r²SCAN predicts that Ga3 Mg4 Pd1 [Pmm2, no. 25] has a ΔEf of -0.31 eV per atom.